Computed values

TiAl [P4/mmm], L10 structure, in compression along [001], other stresses relaxed | DFT (r2SCAN) (remark: not checked against measurements; in r2SCAN an instability sets in before the peak) | ideal compressive strength (first peak of the true stress) 9.73 GPa | engineering compressive strain at the peak stress 12 % | ratio of the ideal strength to the Young's modulus 0.075